DFT results

monoclinic ScLa5As2S [Cm] by r²SCAN => average distance d_avg from Sc to the 2 nearest atoms 2.929 angstrom, average distance d_avg from La to the 2 nearest atoms 2.973 angstrom